Formula  Space group  Method  Formation enthalpy [eV per atom]  experiment
tolbachite (CuCl₂)  No. 12  RPBE  -0.6  formation enthalpy = -220.1 kJ/mol (298 K)
pyrochlore KOs₂O₆  -  HSE06, corrected for spin-orbit coupling  -1.1  -